DFT results

| formula | space group | functional | remark | result |
|---|---|---|---|---|
| barium aluminum niobium oxide (Ba₄AlNbO₈) | #65 | r²SCAN | - | 5p-projected electron count per Ba site in the occupied bands 5.9; band center ε_5p − E_VBM of occupied Ba states -10.87 eV; 3p-projected electron count per Al site in the occupied bands 0.7; band center ε_3p − E_VBM of occupied Al states -3.59 eV; 4d-projected electron count per Nb site in the occupied bands 2.7; band center ε_4d − E_VBM of occupied Nb states -3.78 eV |
| Mg-Pd-Ga compound Mg₆Pd₂Ga | #71 | r²SCAN | - | distance between the nearest magnesium and palladium atoms 2.58 Å; distance between the nearest palladium and gallium atoms 2.65 Å; distance between the nearest magnesium and gallium atoms 2.89 Å |
| Zr-Au compound Zr₂Au₃ | #139 | r²SCAN | - | CIELAB lightness L* 73; CIE 1976 a* coordinate 4; CIE 1976 b* coordinate 1; CIELAB chroma 4 |
| Mg-Sn compound Mg₄Sn₃ | #71 | r²SCAN | - | DOS at EF with SOC 0.35 per eV per atom |
| Sc-Zr-Zn compound ScZr₃Zn₈ | #156 | r²SCAN | - | plasma energy 3.17 eV; vF,rms 3.51 ×10⁵ m/s; ρλ 19.0 ×10⁻¹⁶ Ω m²; min. plasma freq. 3.06 eV; max. plasma freq. 3.23 eV; ρ0λ along the best axis 18.8 ×10⁻¹⁶ Ω m² |
| lanthanum manganese rhodium arsenide (La₂MnRh₄As₃) | #115 | r²SCAN | - | total magnetic moment per atom 0.0 Bohr magnetons per atom |
| C₇H₇FN₂S | #14 | r²SCAN+rVV10 | - | ΔE_hull 231 meV/atom; crystal binding energy relative to isolated atoms 4.84 eV/atom; density 1.54 g/cm3 |
| AsK₃Nb₂Se₁₁ | #9 | r²SCAN+SOC | - | valence-band spin splitting Δv 30 meV; energy separation of the spin-split conduction bands 1 meV |
| GeI₈Li₆ | #225 | r²SCAN+rVV10 shifted to the HSE06 gap | - | n(0) 2.19; ε∞ 4.80; refractive index at a wavelength of 589 nm 2.30; Abbe's number 14; direct-transition absorption onset at α = 1 × 10⁴ cm⁻¹ 3.64 eV; calculated absorption onset energy minus bandgap 0.33 eV |
| Hf-Ti-Ir compound HfTi₂Ir₃ | #123 | r²SCAN | - | average volume per atom 16 A^3/atom |
| Cu-Au-Zn compound Cu₂AuZn₂ | #127 | r²SCAN | - | distance between the nearest copper and zinc atoms 2.45 Å; distance between the nearest copper and gold atoms 2.75 Å |
| F₅O₇V₆ | #5 | r²SCAN+U | - | calculated band gap Eg of the nonmetallic spin channel 4.26 eV |
| cobalt platinum fluoride (CoPtF₆) | #148 | r²SCAN+U shifted to the HSE06 gap | - | direct-transition absorption onset at α = 1 × 10⁴ cm⁻¹ 3.62 eV; calculated absorption onset energy minus bandgap 0.12 eV; direct-transition absorption onset at α = 10 × 10⁴ cm⁻¹ 3.77 eV; direct-transition absorption coefficient α(589 nm) 0.00 per μm; ideal solar cell efficiency η (thickness L = 0.5 μm, direct absorption) 0.8 % |
| thallium lanthanum neodymium telluride (Tl₃La₂NdTe₆) | #12 | r²SCAN+rVV10 | 4f levels left out | ΔE_hull 0.0 meV/atom; density 6.76 g/cm3; formation energy E_f calculated with spin–orbit coupling (SOC) -1.262 eV/atom |
| Mo₂O₁₁P₃ | #5 | r²SCAN+U | - | calculated band gap Eg 1.1 eV |
| Fe2RuPt8 | C2/m | r²SCAN | - | 3d-projected electron count per Fe site in the occupied bands 6.4; EF-referenced center of mass of the occupied Fe 3d partial DOS -3.86 eV; 4d-projected electron count per Ru site in the occupied bands 7.1; EF-referenced center of mass of the occupied Ru 4d partial DOS -2.92 eV; 5d-projected electron count per Pt site in the occupied bands 9.0; EF-referenced center of mass of the occupied Pt 5d partial DOS -3.57 eV |
| Ag-Au-Sn compound Ag₄Au₄Sn | #139 | r²SCAN | - | imaginary part of the interband dielectric function at 3 eV 6.2; imaginary part of the interband dielectric function at 5 eV 4.2 |
| fluorite-type H₂Ti | - | r²SCAN | - | CIELAB lightness L* 78; CIE 1976 a* coordinate 1; CIE 1976 b* coordinate 4; CIELAB chroma 4 |
| GdO₁₂P₄Rb | #14 | r²SCAN | - | second-order elastic constant C11 95.5 GPa; second-order elastic constant C12 40.2 GPa; second-order elastic constant C13 34.8 GPa; second-order elastic constant C22 105 GPa; second-order elastic constant C23 51.2 GPa; second-order elastic constant C33 111 GPa |
| CrHgIO₆ | #149 | r²SCAN shifted to the HSE06 gap | - | calculated absorption onset energy minus bandgap 0.52 eV; direct-transition absorption onset at α = 10 × 10⁴ cm⁻¹ 3.79 eV; direct-transition absorption coefficient α(589 nm) 0.35 per μm; ideal solar cell efficiency η (thickness L = 0.5 μm, direct absorption) 13.0 % |
| La2Au3GaGe4 | P-4m2 | r²SCAN | - | (ρλ)_max (worst transport axis) 50.2 ×10⁻¹⁶ Ω m² |
| Br₃ClZr₂ | #31 | r²SCAN+rVV10 shifted to the HSE06 gap | - | n(0) 3.08; ε∞ 9.47; refractive index at a wavelength of 589 nm 2.80; double refraction at long wavelengths 1.713; Δn(589 nm) 0.918; direct-transition absorption onset at α = 1 × 10⁴ cm⁻¹ 1.21 eV |
| magnesium vanadium oxide (MgV₅O₁₂) | #1 | r²SCAN+U shifted to the HSE06 gap | - | 589 nm refractive index along an indicatrix axis inclined at 47° to b 2.77; index of refraction at 589 nm along a principal axis tilted 29° from a 2.96; 589 nm refractive index for polarization 30° off the c-axis 3.02 |
| aluminum vanadium oxide (AlVO₄) | #12 | r²SCAN shifted to the HSE06 gap | - | direct-transition absorption onset at α = 1 × 10⁴ cm⁻¹ 3.97 eV; calculated absorption onset energy minus bandgap 0.09 eV; direct-transition absorption onset at α = 10 × 10⁴ cm⁻¹ 4.08 eV; direct-transition absorption coefficient α(589 nm) 0.00 per μm; ideal solar cell efficiency η (thickness L = 0.5 μm, direct absorption) 0.0 % |
| cesium rhodium hydride (CsRhH₄) | #15 | r²SCAN shifted to the HSE06 gap | - | n(0) 2.02; ε∞ 4.07; refractive index at a wavelength of 589 nm 2.30; double refraction at long wavelengths 0.545; Δn(589 nm) 1.102; direct-transition absorption onset at α = 1 × 10⁴ cm⁻¹ 2.33 eV |
| scandium ruthenium gold carbide (Sc₂RuAuC) | #123 | r²SCAN | - | calculated band gap Eg 0.0 eV |
| magnesium tin sulfide (Mg₂SnS₄) | #91 | r²SCAN | - | electron effective mass m* 0.68 m_e |
| SrAlSn2 | P21/m | r²SCAN | - | CIELAB lightness L* 77; CIE 1976 a* coordinate -1; CIE 1976 b* coordinate -6; CIELAB chroma 6 |
| ZrRhZn2 | Pmmn | r²SCAN | - | Zr-site Vzz 7.95 ×10²¹ V/m²; Zr-site field-gradient asymmetry parameter 0.42; Zr quadrupolar coupling constant CQ (absolute value) 33.8 MHz; highest nuclear quadrupole resonance frequency of zirconium 9.82 MHz; Rh-site Vzz 3.30 ×10²¹ V/m²; Rh-site field-gradient asymmetry parameter 0.31 |
| lanthanum nickel silver silicide (La₃Ni₂Ag₂Si₄) | #71 | r²SCAN | - | average Bader charge of La 1.53 e; average Bader charge of Ni -0.55 e; average Bader charge of Ag -0.74 e; average Bader charge of Si -0.51 e |
| Na3TbAc2S6 | C2/m | r²SCAN+rVV10 | - | electron effective mass m* 0.59 m_e |
| double perovskite Ca₂LaO₆Ru | - | r²SCAN | - | La quadrupolar coupling constant CQ (absolute value) 71.0 MHz; highest nuclear quadrupole resonance frequency of lanthanum 14.7 MHz; Ru-site Vzz -2.65 ×10²¹ V/m²; Ru-site field-gradient asymmetry parameter 0.70; Ru quadrupolar coupling constant CQ (absolute value) 29.5 MHz; highest nuclear quadrupole resonance frequency of ruthenium 8.21 MHz |